formula; space group; functional; log10 of the free electron concentration in cm⁻³ at room temperature; distance of the Fermi level below the conduction band edge (E_c − E_F) at room temperature [eV]; base-10 logarithm of the donor concentration in solid solution (atoms/cm³)
ZrSn4O10; #2; py-sc-fermi, on r²SCAN's energies with HSE06's band edges; 17.1; 0.09; 20.7